Simulation summary

Formula & Symmetry & Case & Functional & Remark & Result \\
\hline
RaSrSTe & R3m & +3% uniaxial strain along [0001] & r2SCAN & - & elastic strain energy 4.713 meV/atom; uniaxial normal stress (compression negative) 1.411 GPa \\
NaGeSb & P63mc & +1% biaxial strain in the (0001) plane & vdW-DF-cx & - & elastic strain energy 1.184 meV/atom; mean in-plane stress σ_∥ (positive = tensile) 0.476 GPa \\
BaCO3 (barium carbonate) & R3m & +1% biaxial strain in the (0001) plane, other dimensions held & r2SCAN+rVV10 & doubtful: it relaxed to a cell whose proportions differ from the given one's by over 8% & elastic strain energy 1.086 meV/atom; mean in-plane stress σ_∥ (positive = tensile) 1.776 GPa \\
Sc2AlGaN4 & C2/m & +2.4% biaxial strain in the (001) plane, other dimensions held & LDA & - & elastic strain energy 18.23 meV/atom; mean in-plane stress σ_∥ (positive = tensile) 11.94 GPa \\
In4GaP2Sb3 & R3m & +1.6% biaxial strain in the (0001) plane & HSE06 & - & elastic strain energy 5.273 meV/atom; mean in-plane stress σ_∥ (positive = tensile) 1.720 GPa \\
Rb2K2SeS & Pmn2_1 & -1% biaxial strain in the (010) plane & PET-OMat-S (machine-learned potential) & - & elastic strain energy 0.754 meV/atom; mean in-plane stress σ_∥ (positive = tensile) -0.353 GPa \\
InGa6P7 & R3m & +2% biaxial strain in the (0001) plane, other dimensions held & r2SCAN & - & elastic strain energy 10.45 meV/atom; mean in-plane stress σ_∥ (positive = tensile) 3.806 GPa \\
α-magnesium & - & -3.6% uniaxial strain along [11-20], other dimensions held & MS-B86bl & doubtful & elastic strain energy 7.047 meV/atom \\
GaAl2As3 & I-4m2 & +2% uniaxial strain along [001], other dimensions held & optPBE-vdW & - & elastic strain energy 2.834 meV/atom; uniaxial normal stress (compression negative) 1.961 GPa \\
Mg3ZnO4 & P3m1 & +1.5% biaxial strain in the (0001) plane & PBEsol & - & elastic strain energy 3.650 meV/atom; mean in-plane stress σ_∥ (positive = tensile) 3.393 GPa \\
10H-zinc sulfide & P6_3mc & +1.5% biaxial strain in the (11-20) plane, other dimensions held & LDA & - & elastic strain energy 5.069 meV/atom; mean in-plane stress σ_∥ (positive = tensile) 2.825 GPa \\
ordered CdSe0.5Te0.5 & R3m & +1% uniaxial strain along [0001] & bond-order (force field) & - & elastic strain energy 0.549 meV/atom; uniaxial normal stress (compression negative) 0.574 GPa \\